Compound; System; Method; Remark; Quadrupole coupling C_Q of ¹⁷O [MHz]; Field-gradient asymmetry η
amorphous In-Ga-Zn oxide (In:Ga:Zn = 2:2:1); "O atom (bonded to 2 In and 2 Ga; to 1 In and 2 Ga without the defect; 3.87 Å from the defect) at interstitial H (charge +1; as a hydroxyl; nearest metals Zn at 2.4 Å, In at 2.6 Å, In at 2.7 Å, Zn at 2.8 Å and Ga at 2.9 Å)"; DFT (r2SCAN); "such values missed their lab check; a learned potential made the glass"; -4.43; 0.49